Calculated properties

At the r2SCAN+rVV10 level, one triplet O2 molecule in organosilicate glass (SiCOH) with 25% of its bridges as Si-CH2-Si (Si32C16O48H32 model) (at the bottleneck of one cell, ring of 8 Si, 2 C and 6 O atoms, centered 2.11 Å from the nearest atom of the unperturbed glass, shortest contact O–H 2.23 Å) (remark: the glass is a bond-switching model; the search can miss sites where the gas takes an electron or reacts) shows a length of the activated jump of 6.3 Å, a maximum displacement of any glass atom between the initial and final states of the hop of 0.1 Å, a single-hop migration barrier from the shallower site (coarser settings) of 0.79 eV and an energy barrier for that single jump from its lower-energy side at coarser settings of 0.85 eV.

At the r2SCAN+rVV10 level, ZrCl4 adsorbed on hydroxylated wurtzite ZnO(10-10), with 3.0 terminal OH, 3.0 bridging OH and 3.0 H2O per nm² (molecularly adsorbed at 0.75 per nm²) (remark: not checked against measurements; a bond of the surface opens) shows a binding energy to the surface (negative if bound) of -2.32 eV.

According to B2GP-PLYP-D3(BJ)//ωB97X-D3(BJ), gaseous RhO⁻ (triplet, anion of: rhodium monoxide) has a quintet-state electronic energy with respect to the triplet state of 0.65 eV.

According to GGA-PBEsol, a Hf-on-Si substitution (Hf_Si) in MoSi2 in #139 (remark: not checked against measurements) has a relative formation energy of Hf (most stable site = 0) under extreme Mo-rich conditions, at which a native defect forms at no energy cost of 0.00 eV, a relative formation energy of Hf (most stable site = 0) under extreme Si-rich conditions, at which a native defect forms at no energy cost of 5.70 eV and a ΔE_f relative to the most stable Hf site (midpoint chemical potentials) of 1.39 eV.